Calculated properties

compound; space group; system; theory; remark; result
monoclinic RbKAgP; P2_1/m, #11; -; DFT-LDA; -; "calculated widest gap near the Fermi level 1.084 eV; calculated gap between filled and empty levels 1.084 eV"
Cs2MoOF5; -; (100) thin film, ~10 Å thick ({110} of the parent cubic lattice), outermost F replaced by Br; SOGGA; -; electron affinity 4.21 eV
hexagonal ordered Sc2Ga0.5Al0.5N (11-20); P-6m2, #187; 8.0 Å thick film; r2SCAN meta-GGA; -; "mean distance to the nearest neighbour 2.268 Å; distance between the film's outermost nuclei 6.350 Å; shortest distance between two atoms 2.054 Å"
rhombohedral HgAsP (11-20); R3m, #160; 8.7 Å thick film; v2-sregTM; -; electron affinity 4.46 eV
tetragonal NdFe4Al8; I4/mmm, #139; -; PBEsol+DMFT; -; "largest lasting moment of a d shell in the paramagnet 0.994 μB; largest instantaneous moment of a d shell 1.925 μB"
rhombohedral Mn2Cr3FeO8; R-3m, #166; neutral Mn-site vacancy, 28 atoms per supercell; HSE06 hybrid DFT; doubtful; calculated widest gap near the Fermi level 1.251 eV
hexagonal Zr4AsN2S; P-6m2, #187; neutral native N interstitial, pure-element reservoirs, 32-atom supercell; PET-MAD-S 1.6 (machine-learned potential); -; formation energy 1.86 eV
BaMg6Al2; P4/mmm; -; DFT (PBEsol); -; "elastic constant C33 52.75 GPa; elastic constant C44 35.95 GPa; Poisson's ratio (Hill average) 0.225"
tetragonal Sc5Al3 (110); P4/mmm, #123; 8.8 Å thick film; HSE06 hybrid DFT; doubtful: it includes the strain energy of another functional's geometry; surface energy 1.30 J/m2
cubic NaCrF6 (001); Fm-3m, #225; 12.2 Å thick film; SevenNet-l3i5 (machine-learned potential); -; surface energy 0.09 J/m2
SnAsTe3; P21/m; -; r2SCAN meta-GGA; -; density of states within about 0.2 eV of the Fermi level 0.400 states/eV per atom
monoclinic La2Co5IrRh4; C2/m, #12; -; DFT (PBEsol); -; net magnetic moment 0.66 μB/atom
trigonal RhMn3Se8; P-3m1, #164; -; r2SCAN+rVV10; -; volume 20.4 Å³/atom
D019 Ti3In; P6_3/mmc, #194; -; vdW-DF2; -; density of states within about 0.4 eV of the Fermi level 1.299 states/eV per atom
SrAu2In; P63/mmc; (10-10) surface, 8.3 Å film; HSE06 hybrid DFT; -; work function 3.39 eV
Mg2Pd2In3; C2/m; (110) surface, 7.8 Å film; DFT-LDA; doubtful: the cells may differ in a second way, such as a distortion that only some of them made, so their differences needn't come from the stated change; work function 3.98 eV